| formula | system | theory | remark | result |
|---|---|---|---|---|
| a free-standing (10-10) film of 6 cation layers cut from wurtzite (P63mc) ZnO | 2×1 cell, bare, doped with 1 Ca for Zn per 34 Å² cell, dopants in the middle layers | r2SCAN on r2SCAN+rVV10 geometries | not checked against measurements | solution energy (taking up rock-salt CaO and giving off wurtzite ZnO) 0.545 eV per Ca; magnitude of the dopant-induced change in the vacuum potential step across the slab 0.15 eV |
| a free-standing (001) film of 6 cation layers cut from polar orthorhombic (Pca21) ZrO2 | polar axis c, 1×2 cell, with 2 × (OH⁻ added on the positive face and H⁺ added on the negative face), doped with 1 Ca for Zr and 1 O vacancy per 53 Å² cell, dopants in the outermost cation layer at the polarization's negative face | r2SCAN+rVV10 | not checked against measurements; includes a lasting rearrangement of the host | dopant solution energy per Ca atom, rock-salt CaO consumed and monoclinic ZrO2 released -0.806 eV per Ca |